Formula, Symmetry, Method, Remark, Result
triclinic C22H38N2O6S2, "P-1, no. 2", r2SCAN+rVV10, -, DOS effective mass m_d* of the conduction band 8.6 m₀; effective density of states in the conduction band at 300 K 6.3e+20 cm^-3; energy separation to the next conduction band 0.88 eV; hole effective mass 25 m₀; hole DOS effective mass 15 m₀; VB effective density of states at 300 K 1.4e+21 cm^-3
monoclinic potassium gold(III) chloride (KAuCl4), "P21/c, no. 14", r2SCAN+rVV10, -, C44 5.3 GPa; C55 4.9 GPa; C66 8.3 GPa; C15 -0.7 GPa; C25 -0.8 GPa; C35 2.6 GPa
alpha-K3NiO2, -, r²SCAN, -, magnetic moment per atom 0.17 Bohr magnetons per atom
orthorhombic Sr2YAlCr2O7, "Ima2, no. 46", HSE, -, "calculated smallest direct band-gap energy E_g,dir 3.13 eV"
Tl2CS3, C2/c, r2SCAN+rVV10, -, CBM effective mass 0.79 m₀
tetragonal Ni3AuZn2, "P4/mmm, no. 123", r²SCAN, -, K_0 176 GPa
orthorhombic Ca2Zn3Sn, "Fmmm, no. 69", r²SCAN, -, D(E_F) with spin-orbit interaction 0.36 per eV per atom
Cs3(NH3)4F3, I-43d, r²SCAN, -, cell volume per atom 12.3 Å³ per atom
rhombohedral Sc2Rh2Zn15, "R-3m, no. 166", r²SCAN, -, spectral position of the reflectivity minimum 480 nm; R_min at the reflectivity dip 50 %
orthorhombic Sr5As4, "Cmce, no. 64", r2SCAN+rVV10, -, K_0 44 GPa
triclinic C22H18CuEr2N2O18, "P-1, no. 2", HSE, 4f levels left out, "calculated smallest direct band-gap energy E_g,dir 4.14 eV"
tetragonal Pd2SI2, "I41/amd, no. 141", r2SCAN+rVV10, -, "calculated smallest direct band-gap energy E_g,dir 1.14 eV; calculated SOC-corrected band gap 0.73 eV"
hexagonal Ca3In, "P63/mmc, no. 194", r²SCAN, -, "occupation n_5s per In atom 1.6; indium 5s band centre (filled states only, Fermi level at zero) -5.49 eV; occupation n_5p per In atom 4.0; indium 5p band centre (filled states only, Fermi level at zero) -1.40 eV"
triclinic C7H7NO5S, "P-1, no. 2", r2SCAN+rVV10, -, average C Bader charge 0.07 e; average H Bader charge 0.13 e; average O Bader charge -0.99 e; average N Bader charge 0.37 e; average S Bader charge 3.19 e
orthorhombic Mg3Zn2Ga2, "Immm, no. 71", r²SCAN, -, mean Bader atomic volume of magnesium 6.9 Å³; mean Bader atomic volume of zinc 21.9 Å³; mean Bader atomic volume of gallium 30.8 Å³
BiZnF5, C2/c, r2SCAN shifted to the HSE06 gap, -, "index of refraction at 589 nm for light polarized 4° from the c-axis 1.62; refractive index (589 nm, nearly ⊥ bc plane) 1.64; index of refraction for b-polarized light (589 nm) 1.64"